Computed values

amorphous oxide of In and Ga in the atomic ratio 1:2, In atom (bonded to 6 O; 2.50 Å from the defect) at interstitial H (charge +1; as a hydroxyl; nearest metals Ga at 2.4 Å, In at 2.5 Å, Ga at 2.6 Å, In at 2.7 Å and Ga at 2.8 Å)
functional: r2SCAN
remark: such values missed their lab check, which had only other elements; a learned potential made the glass
quadrupole coupling C_Q of ¹¹⁵In: 128 MHz
field-gradient asymmetry η: 0.49

amorphous In-Ga oxide (In:Ga = 1:1), In atom (bonded to 5 O; to 6 O without the defect; 2.55 Å from the defect) at an O vacancy (charge 0; the missing O was bonded to 4 In; nearest metals In at 1.7 Å, In at 2.1 Å, In at 2.5 Å, In at 2.6 Å and Ga at 3.8 Å)
functional: r2SCAN
remark: not checked against measurements; a learned potential made the glass; includes a lasting rearrangement of the glass; with the core hole its sign may differ
initial-state In 1s binding-energy shift (relative to its element's mean in the defect-free film): -0.29 eV
initial-state In 1s binding-energy shift (relative to the same atom without the defect): 0.03 eV

otherwise H-passivated Si(001)-(2×1) surface, band of the antisymmetric stretch of H bonded to two Si (one mode per cell) at the reacting site after the step Cl* + H* → HCl(g) (with both atoms from the first of two neighbouring top atoms that aren't dimerised (SiH-Cl and SiH-H); each site atom also has an outer H), 2.4 nm² cell
functional: PBEsol
remark: not checked against measurements; the product may have lower forms
infrared intensity (per cell, field normal to the surface): 7.4 km/mol

cubic CoAl (Pm-3m, No. 221), glide on (112) with slip vector 1/2[11-1]
functional: r2SCAN
slip vector length: 2.445 Å

bare Cu(111) slab, Si atom (bonded to 3 H, and to 3 Cu of the surface) of intact adsorbed Si2H6, coverage 1.14 per nm²
functional: PBEsol ΔSCF on r2SCAN+rVV10 geometries
remark: its lab check passed, but had no case like this; partly dissociated, with a bond stretched by over 18%; at best metastable, as a reacted form is lower
core-level Si 2p3/2 binding energy (from the Fermi level, calibrated to one measured line): 100.06 eV

amorphous SiO2 sandwiched between TaN(001) electrodes with 4.0 additional O atoms/nm², O atom (bonded to 1 Si at 1.65 Å and 1 Ta at 1.92 Å with an angle of 156°; 2.2 Å into the amorphous SiO2 from the electrode's outer plane) in a stack
functional: r2SCAN ΔSCF
remark: atoms' shifts narrowly missed their lab check; one small model of the interface; the oxide's binding energies are probably too high
core-level O 1s binding energy (from the Fermi level, calibrated to one measured line): 531.16 eV

bare rutile TiO2(110), surface Ti atom (bonded to 5 O, and to Cl of the adsorbate; 1.4 Å below the adsorbate-free surface's top heavy atom; one of 3 alike) beside the adsorbed product of the step HfCl4 → HfCl3* + Cl*, coverage 0.87 per nm²
functional: r2SCAN on r2SCAN+rVV10 geometries
remark: the product may have lower forms; less sure, as electrons probably drifted into a level that the hole pulls down
Bader charge of Ti (with the core hole, counting its charge): 2.08 e

β-Ga2O3 (C2/m, No. 12), Ga vacancy defect, charge 0, spin 1/2, on the Ga site with 4 O at a mean 1.84 Å, about C1 symmetry, nucleus: O with 1 O at 1.31 Å and 1 Ga at 1.99 Å, 1.31 Å from the atom with the most spin
functional: DD-PBE0 on HSE06 geometries
remark: this charge is never the stable one
isotropic ¹⁷O hyperfine coupling a: -39.2 MHz
axial ¹⁷O hyperfine coupling b (A∥ = a + 2b): -67.3 MHz
quadrupole coupling eQVzz/h of ¹⁷O: -13.8 MHz
net spin on the atom (in its Voronoi cell): 0.373 electrons

gas-phase reaction MoH4⁻ → MoH3 + H⁻
functional: ωB97M-V//ωB97X-D3(BJ)
remark: not checked against measurements
dissociation energy at 0 K: 2.97 eV

a-Al2O3 with a surface OH coverage of 7.2 per nm², reaction Ru(C6H6)(chd) → Ru(C6H6)* + chd (with further changes of bonds; Ru(C6H6)(chd) = (benzene)(1,3-cyclohexadiene)ruthenium), 1.11 nm² cell
functional: r2SCAN+rVV10
remark: not checked against measurements; one patch of a glass that a learned potential made; other bonds change too; the slab has a lower form
reaction energy (from the separated reactants to the adsorbed products): -0.39 eV
reaction energy (from the separated reactants to the separated products): 0.15 eV
desorption energy of the gaseous product: 0.54 eV

methylated silica glass (SiCOH) with three Si atoms for every two methyl groups (simulation cell Si27C18O45H54), reaction Si-O + H2 → Si-H + H-O of one molecule with one Si-O bond, at one 1.63 Å bond picked for a low transition state, with the attacked Si bonded to 3 O and 1 C, and the leaving O to 2 Si at an angle of 134° to the bond
functional: r2SCAN+rVV10
remark: this method missed its lab check on reaction energies; the glass is a bond-switching model
reaction energy (from the free gas and the empty glass, negative if favourable): 1.21 eV

gas-phase reaction Si(NMe2)3(OiPr) → Si(NMe2)3(OH) + propene
functional: ωB97M-V//PBE0-D3(BJ)
remark: not checked against measurements
reaction enthalpy at 298 K: 67.5 kJ/mol
Gibbs energy of reaction at 298 K and 1 bar: 10 kJ/mol
Gibbs energy of reaction at 500 K and 1 bar: -31 kJ/mol
Gibbs energy of reaction at 700 K and 1 bar: -72 kJ/mol

a-SiO2, one Ar atom, at one cell's lowest site, centred 3.56 Å from the nearest atom of the undisturbed glass, closest contact Ar to O 3.56 Å
functional: PBE0-D3(BJ) on r2SCAN+rVV10 geometries
remark: not checked against measurements; a learned potential made the glass
solution energy (from the free gas, negative if bound): -0.28 eV

β-Si3N4 (10-10) with surface densities of 4.5 nm⁻² for NH2 and 4.5 nm⁻² for NH, N atom (in C6H18HfN3; bonded to 2 C and Hf; one of 3 alike) of the adsorbed product of the step N-H* + Hf(NMe2)4 → N-Hf(NMe2)3* + HNMe2, coverage 0.76 per nm²
functional: PBEsol ΔSCF on r2SCAN+rVV10 geometries
remark: not checked against measurements; the product may have lower forms
core-level N 1s binding-energy shift (relative to N bonded to 2 C and Hf in gaseous Hf(NMe2)4): -1.44 eV

2H-MoSe2, Ge on the Mo site, with the pure elements as reservoirs
functional: HSE06
remark: a hybrid suits this metal reservoir poorly; not checked against measurements
formation energy with Fermi level in mid gap: 4.30 eV
most stable charge with Fermi level in mid gap: -1 e
formation energy with Fermi level at valence band top (charge 0): 4.56 eV
formation energy with Fermi level at valence band top (charge -1): 5.01 eV
formation energy with Fermi level at valence band top (charge -2): 5.97 eV

bare ruthenium (0001) substrate, band of the rock of CH3 bonded to N (mixed with the antisymmetric N-C stretch of CH3 bonded to N; the 3rd highest in wavenumber of 4 such; 2 modes per cell) at the reacting site after the step Hf(NMe2)4 → Hf(NMe2)3* + NMe2*, 1.0 nm² cell
functional: PBEsol
remark: such values missed their lab check in r2SCAN+rVV10; the product may have lower forms
harmonic wavenumber (intensity-weighted mean): 1006 cm-1

silicon dangling bond (three carbon neighbors) with added oxygen near the interface between SiO2 and the polar faces of 4H-SiC, 0.8 Å into the 4H-SiC from interface 1, the Si face, (0001), of 4H-SiC against SiO2
functional: TASK
remark: one site in one model; a metastable level in HSE06; a lower structure may be missing; the passivant also bonds to other atoms; the defect moves or rebonds away from this site; the same calculation in HSE06 missed its lab check
transition level above valence band of 4H-SiC (+1/0): 0.08 eV

gas-phase DEA pathway from Zn(NH2)2 to the fragment anion NH2⁻ and its neutral counterpart Zn(NH2)
functional: CCSD(T)//ωB97X-D3(BJ)
remark: not checked against measurements
thermochemical threshold energy at 0 K: 3.06 eV

gas-phase dissociative electron attachment e⁻ + Hf(NMe2)2(OH)2 → Hf(NMe2)(OH)2⁻ + NMe2
functional: PBE0-D3(BJ)//ωB97X-D3(BJ)
remark: not checked against measurements
thermochemical threshold energy at 0 K: 3.48 eV

CuAu-I ordered InGaAs2 (P-4m2), C on As's site next to C on As's site, In and Ga in alternate (001) planes (the real alloy is mostly random), charge +2, atom: In with 2 C at 2.64 to 3.11 Å, 2 As at 2.70 to 2.80 Å and 1 In at 3.07 Å, 2.0 Å from the defect
functional: r2SCAN
remark: leaves out electrons in basins with no nucleus
Bader charge of In (ground state): 0.54 e
change in the Bader charge of In (from the perfect crystal): -0.17 e

amorphous Zn2SiO4 with one added Ru atom, charge +2, mean over cells
functional: HSE06 on r2SCAN geometries
remark: not checked against measurements; a learned potential made the glass; a lower path may be missing
barrier to migrate 10 Å from its lowest site: 3.10 eV

wz-AlN:Li,Ta with 12.5% Li and 12.5% Ta as percentages of all cation sites, stress-free, one quasi-random Al36Li6Ta6N48 cell, single domain
functional: r2SCAN
remark: not checked against measurements; the gap is narrow, which makes responses unsure
piezoelectric constant e33: 1.65 C/m²
piezoelectric constant e31: -0.67 C/m²
piezoelectric constant e15: -0.20 C/m²
piezoelectric constant e31,f of a clamped film: -1.53 C/m²

germanium-doped Hf0.5Zr0.5O2 in the polar Pca2_1 phase, Ge on 6.25% of cation sites, (001) film at -3% biaxial strain, one quasi-random Hf15Zr15Ge2O64 cell, uniform polarization reversal through the tetragonal structure
functional: PBEsol
remark: the same calculation in r2SCAN+rVV10 missed its lab check; real films switch at far lower fields
intrinsic coercive field from the path's steepest slope (forward): 13.4 MV/cm
intrinsic coercive field from the path's steepest slope (backward): 13.6 MV/cm

t-phase ZrO2 (space group P42/nmc) with 6.25 cation% Y and 6.25 cation% Nb, stress-free, one quasi-random Zr28Y2Nb2O64 cell
functional: HSE06 on r2SCAN+rVV10 geometries
remark: the same calculation in r2SCAN+rVV10 missed its lab check
energy relative to the polar Pca21 phase: 14.4 meV per formula unit

amorphous oxide of In and Zn in the atomic ratio 1:3, O atom (bonded to 2 In and 2 Zn at 1.90 to 2.57 Å), defect-free, quenched sample 3
functional: LAK on r2SCAN geometries
remark: such values missed their lab check; a learned potential made the glass
quadrupole coupling C_Q of ¹⁷O: 2.04 MHz

an O dangling bond (backed by two Hf) with added H near the interface of amorphous HfO2 on monolayer WSe2, 1.0 Å into the amorphous HfO2 from interface 2
functional: r2SCAN+rVV10
remark: one site in one model; a lower structure may be missing; not checked against measurements
passivation reaction energy (negative if exothermic) exchanging atoms with H2 molecules (Fermi level at mid-gap of monolayer WSe2): -0.70 eV

[Co(C2H4O7P2)(H2O)3]⁻ anion in water, octahedral, quintet, ligand bound by 1 alcohol O and 2 phosphoryl O, protonated at phosphoryl O; ligand, in any protonation state: 1-hydroxyethane-1,1-diphosphonate
functional: ωB97M-V/SMD//B3LYP-D4 with no outer waters
remark: a ligand is largely a radical, so the oxidation state is only formal
intrinsic atomic orbital charge on Co: 1.42 e
intrinsic atomic orbital charge on the 1-hydroxyethane-1,1-diphosphonate ligand: -2.67 e
mean intrinsic atomic orbital charge per water ligand: 0.08 e
intrinsic atomic orbital charge on the most positive H: 0.433 e
spin population on Co: 2.79

•Ge≡Ge3 defect near the GeO2/Ge(001) interface, 1.5 Å into the Ge from interface 2, total charge 0, reaction: Ge• + H2 → Ge-H + H
functional: LC-ωPBE
remark: one path at one site in one model; the released atom ends up bonded, not free; the reactants have a lower arrangement; not checked against measurements
energy of the initial state relative to the neutral dangling bond alone and H2 in the gas: 0.24 eV

cubic Mo (Im-3m, No. 229), boron interstitial at a 71° mixed dislocation with Burgers vector b = 1/2⟨111⟩, Burgers vector 1/2⟨111⟩, line along ⟨111⟩, glide plane (110), one defect per 8.1 Å of line
functional: PBEsol
remark: the same calculation in r2SCAN missed its lab check in other metals
binding energy to the dislocation (positive if they attract): 2.37 eV

clean Si0.75Ge0.25(001)-2×1, band of the Si-H stretch of SiH bonded to Ge and two Si (one mode per cell) at the reacting site after the step GeH4(g) → GeH3* + H* (at the two atoms of one dimer (bare Si and bare Si)), 2.4 nm² cell
functional: r2SCAN+rVV10
remark: the product may have lower forms
harmonic wavenumber: 2158 cm-1
anharmonic wavenumber (Morse estimate): 2077 cm-1
harmonic wavenumber with D in place of H: 1552 cm-1

4H-SiC (P63mc), vanadium (V, which isn't a vacancy) on Si's site next to interstitial F, 4H polytype, charge +2, Cs symmetry, atom: the defect's F, with 1 C and 1 V as neighbours
functional: HSE06 at r2SCAN's lattice
single-atom (Einstein) wavenumber (stiffest axis, with all other atoms held): 782 cm-1

third intermediate in the aqueous cleavage of the Si-O bond of Si(OH)F2-OSi(OH)3 (a cluster model of SiO2) by water, 3 further explicit waters, in pure water, associative path; at this point: adduct
functional: B3LYP-D4/C-PCM
Si-O distance (bond to the leaving group): 1.881 Å